Simulation summary

With r2SCAN+rVV10, we obtain for Ti2Au5As2 (No. 12) a formation energy per atom of -0.20 eV/atom.
With r²SCAN, we obtain for Al3B (P-3m1) a formation energy per atom of 0.01 eV/atom.
With r²SCAN, we obtain for Nb5Co3 (P4/mmm) a formation energy per atom of -0.01 eV/atom.
Calculations on Li3YMn2Zr2N6 (P3m1) with r²SCAN yield a formation energy per atom of -1.18 eV/atom.
With r²SCAN, we obtain for MnZrGeN3 (No. 2) a formation energy per atom of -0.85 eV/atom.
Calculations on Co2IrSn (No. 147) with r²SCAN yield a formation energy per atom of 0.08 eV/atom.
With r2SCAN+rVV10, we obtain for NbVS3 (No. 147) a formation energy per atom of -1.37 eV/atom.
With r2SCAN+rVV10, we obtain for Bi2SbSe5 (No. 12) a formation energy per atom of -0.33 eV/atom.
Calculations on Sc(AsF6)F2 (No. 62) with r2SCAN+rVV10 yield a formation energy per atom of -3.06 eV/atom.
With r2SCAN+rVV10, we obtain for Au5SbS4 (P21) a formation energy per atom of -0.06 eV/atom.
Calculations on YZr2Te3 (No. 187) with r2SCAN+rVV10 yield a formation energy per atom of -1.21 eV/atom.
With r²SCAN, we obtain for InRuO4 (No. 14) a formation energy per atom of -1.37 eV/atom.
With r2SCAN+U, we obtain for ZnNi2O4 (No. 141) a formation energy per atom of -1.22 eV/atom.
With r2SCAN+rVV10, we obtain for Bi2Sn2O5 (No. 2) a formation energy per atom of -1.50 eV/atom.
With r2SCANh, we obtain for GaTi4SbO12 (No. 10) a formation energy per atom of -2.83 eV/atom.
Calculations on CoAl2Si (No. 19) with r²SCAN yield a formation energy per atom of -0.28 eV/atom.